Calculated properties

According to r²SCAN, GeNb2O6 (C2/c, monoclinic) has a ΔE(VB1–VB2) of 0.72 eV. According to r2SCAN+rVV10, intermetallic Y5ZrBi6 (C2/m, monoclinic) has an Y 4d partial density of states at the Fermi level per eV per Y atom of 0.30, a Zr 4d partial density of states at the Fermi level per eV per Zr atom of 0.94, a Bi 6s partial density of states at the Fermi level per eV per Bi atom of 0.002 and a Bi 6p partial density of states at the Fermi level per eV per Bi atom of 0.086. At the r2SCAN+rVV10 level, VTe4Br (C2/c, monoclinic) shows an average Bader charge of V of 1.10 e, an average Bader charge of Te of -0.14 e and an average Bader charge of Br of -0.55 e. According to r2SCAN shifted to the HSE06 gap, cubic ZnIn2S4 has a coefficient of direct absorption for 589 nm light of 0.00 per μm and an ideal solar cell efficiency η (thickness L = 0.5 μm, direct absorption) of 7.3 %. According to r²SCAN, FrPuSbO6 (C2/m) has a valence-band hole effective mass at an angle of 4° to the reciprocal axis c* of 5.4 mₑ, an effective mass of holes at 4° to the a-axis of 11 mₑ and a m_h* along b of 16 mₑ. According to r²SCAN, Ba3VO6 (barium vanadium oxide) (Cmc21, orthorhombic) has a c-axis hole effective mass of 1.5 mₑ. According to r²SCAN, InGa2CrS6 (indium gallium chromium sulfide) (C2/c, monoclinic) has an average Bader charge of In of 1.49 e, an average Bader charge of Ga of 1.35 e, an average Bader charge of Cr of 1.45 e and an average Bader charge of S of -0.94 e. At the r²SCAN level, ordered Ge0.0625Si0.9375 (P-1, triclinic) shows a single-crystal elastic constant C11 of 176 GPa, a single-crystal elastic constant C12 of 54.2 GPa, a single-crystal elastic constant C13 of 56.5 GPa, a single-crystal elastic constant C22 of 196 GPa, a single-crystal elastic constant C23 of 36.1 GPa and a single-crystal elastic constant C33 of 194 GPa.